Calculated properties

An ultrathin sheet of HfSn$_{2}$S$_{4}$Se$_{2}$ (No. 12) (number of layers: 1) was studied in rVV10, where its ionization potential (IP) equals 6.13 eV. A Ta$_{Ca}$ center (next to 12 Al, 3 Ca and 1 La) in Ca$_{3}$LaAl$_{8}$ (No. 160) (16.7% Ta substitution) was studied in OFR2, where its mean density of states in a window of roughly ±0.4 eV centred on E$_{F}$ equals 0.499 states/eV per atom. The (010) surface of SrGaTaO5 (C2/c) (9.2 Å film) was studied in N12-SX, where its CBM depth below vacuum equals 3.58 eV. Within MACE-MPA-0 (machine-learned potential), the (010) surface of Na2Cu2CrTe4 (C2/m) (4.0 Å film) is found to have an E$_{surf}$ of 0.23 J/m2. Within DFT-LDA, an ultrathin sheet of CuBi (No. 51) (number of layers: 1) is found to have a cleavage energy E$_{cl}$ of 0.33 J/m2. Ag$_{2}$Sn$_{3}$GeTe$_{6}$ (No. 2) was studied in SOGGA, where its mean density of states in a window of roughly ±0.4 eV centred on E$_{F}$ equals 0.359 states/eV per atom. Within MACE-MPA-0 (machine-learned potential), Ti$_{4}$PbSiN$_{2}$ (No. 10) is found to have an alloy formation enthalpy from the R-3m parent compounds Ti$_{2}$PbN and Ti$_{2}$SiN of 39.18 meV per atom. Within r²SCAN, Ba$_{2}$IrPdIn$_{4}$ (010) (No. 38) (9.0 Å thick film) is found to have a work function φ of 3.27 eV. Within HSE, In substituting for Al (site 1 of 4) in AgAl7 (R-3m) (1 in 28) is found to have a substitutional energy of 0.74 eV. Within GGA-PBEsol, Sr$_{2}$Pb (001) (No. 62) (10.1 Å thick film) is found to have a mean NN distance of 3.335 Å, a vertical distance between the film's topmost and bottommost nuclei of 8.401 Å and a shortest interatomic contact of 3.305 Å. The (11-20) surface of LaNiCuGa (R3m) (10.5 Å film) was studied in GGA-PBEsol, where its mean density of states in a window of roughly ±0.2 eV centred on E$_{F}$ equals 0.828 states/eV per atom. Au$_{3}$Sn$_{2}$Bi$_{2}$ (110) (No. 12) (8.1 Å thick film) was studied in r²SCAN, where its E$_{surf}$ equals 0.46 J/m2.